Computed values

According to r²SCAN ΔSCF on HSE06 geometries, a Hf atom (bonded to 5 O at 1.95 to 2.12 Å; 2.1 Å from the defect's centre; 1.7 Å into the monoclinic HfO2 from the interface) at an O vacancy (charge +2; 0.8 Å into the monoclinic HfO2 from the interface) in a stack of m-HfO2(001) on a-SiO2 (remark: atoms' shifts narrowly missed their lab check; one small model of the interface; the frozen core made Hf's shifts 21% too large in test molecules; not converged with the cell's size) has a Hf 4f core-level shift (CLS) referenced to the same atom in the defect-free cell of 1.45 eV.
According to RPBE//r²SCAN+rVV10, the removal of one surface atom as Au(g) on initially clean Au(111) after adsorption of 10.3 O atoms per nm² (0.87 nm² cell) (remark: not checked against measurements; a rebuilt layer, which a real surface needn't reach; an upper bound) has an energy cost of removal at the easiest site found, with any ligands abstracted from the surface of 2.58 eV.
According to optB88-vdW//rev-vdW-DF2, Al(CH3)2 adsorbed on Al-terminated Al3Ta(110) precovered with 17.2 F per nm² (1.4 nm² cell) (remark: the same calculation in rev-vdW-DF2 missed its lab check on clean surfaces; the surface itself rearranges; the layer rearranges into a lower form than its reference; may include a further rebuilding of the surface; the layer is metastable; it binds differently on the clean surface) has a change in adsorbate binding energy from the clean surface (positive = weakened, negative = strengthened) of -0.76 eV.
At the dielectric-dependent r²SCAN hybrid on r²SCAN geometries level, C-site P at the C-core Frank partial dislocation of vacancy character in SiC in No. 186 (4H polytype, Burgers vector 1/4[0001], line along ⟨11-20⟩, fault plane (0001), lowest core structure found, one defect per 12.3 Å of line) (remark: the same calculation in r2SCAN missed its lab check in Si) shows a dislocation binding energy of the defect with charge +1, positive if attractive of 2.44 eV.
According to LAK on r²SCAN geometries, an O atom (bonded to 2 In and 2 Zn; 3.50 Å from the defect) at an O vacancy with one H 4.6 Å away (charge +1; as H on metal; the missing O was bonded to 1 In and 3 Zn; the metals nearest to the vacant site are Zn at 1.9 Å, Zn at 2.3 Å, In at 2.6 Å, Zn at 2.9 Å and Ga at 3.2 Å) in amorphous InGaZnO4 generated with a cooling rate of 270 K/ps (remark: such values missed their lab check; a learned potential made the glass; includes a lasting rearrangement of the glass) has a ¹⁷O quadrupole coupling C_Q (eQV_zz/h) of 4.51 MHz.
According to RPBE-D3(0) on r²SCAN+rVV10 geometries, one Ne atom on free-standing single-layer 1H-MoS2 with an opposite-face S divacancy of minimal separation (remark: r2SCAN+rVV10 missed its lab check on the few such cases measured; bonds of the sheet break open; partly strain, at r2SCAN+rVV10's lattice constant) has a permeation transition-state energy relative to the gas phase of 6.87 eV.
According to r²SCAN-D4//ωB97X-D3(BJ), the gas-phase dissociative electron attachment e⁻ + MnCp(CO)(CNMe) → MnCp(CNMe)⁻ + CO (CNMe: methyl isocyanide) (remark: not checked against measurements; a ground state's spin is unsure) has a 0 K thermochemical threshold energy of 1.25 eV.
According to transition-state theory on r²SCAN+rVV10, a single Zn atom on pristine α-Al2O3(0001) (remark: this method missed its lab check on barriers; only a scale, as the barrier is under 3 kT) has a k_hop per path along the easiest direction (T = 100 °C) of 1.9e+11 s⁻¹, a k_hop per path along the easiest direction (T = 250 °C) of 4.3e+11 s⁻¹ and a k_hop per path along the easiest direction (T = 400 °C) of 6.8e+11 s⁻¹.
At the rev-vdW-DF2 level, bulkward diffusion of N at Ni(111) (ferromagnetic) (the most weakly bound atom of an adsorbed layer of 4.2 N atoms/nm² (2 per cell), with the others left on the surface, from its most stable site on the surface to that up to 2.15 Å deep) (remark: not checked against measurements; the saddle leads to a state with another adatom moved) shows an Ea (overall, without ZPE) of 0.98 eV, a ZPE correction to the activation energy of -0.03 eV and a frequency factor at 300 °C of 8.8e+12 s⁻¹.
According to DFT (r2SCAN), a Ge dopant on an Y site next to a Si dopant on an Y site in cubic Y2O3 in No. 206 (charge 0, on the Y site with 6 O at 2.25 to 2.33 Å and the Y site with 6 O at 2.28 Å) has a Bader partial charge q on one yttrium atom lying 4.7 Å from the defect center of 2.20 e, a Bader partial charge q on one yttrium atom lying 4.9 Å from the defect center of 2.20 e, a Bader partial charge q on one yttrium atom lying 5.1 Å from the defect center of 2.19 e and a Bader partial charge q on one yttrium atom lying 5.4 Å from the defect center of 2.21 e.
At the ωB97M-V//r²SCAN+rVV10 level, the ligand transfer F* + In(CH3)3 → CH3* + InF(CH3)2, which hands CH3 to a top Sc atom (originally bonded to 5 F) on 5-coordinated surface site of ScF3 (100) (1.62 nm² cell) (remark: r2SCAN+rVV10 missed its lab check on barriers; no saddle was found; the product has a lower form) shows an activation energy from the adsorbed state of 3.56 eV.
At the LAK on r²SCAN geometries level, a Zn atom (bonded to 4 O at 1.89 to 1.96 Å) in amorphous In-Ga-Zn oxide (In:Ga:Zn = 10:1:1) (defect-free, quenched sample 6) (remark: such values missed their lab check; a learned potential made the glass; the sign means little, as η is near 1) shows a C_Q (e²qQ/h) of ⁶⁷Zn of 20.3 MHz.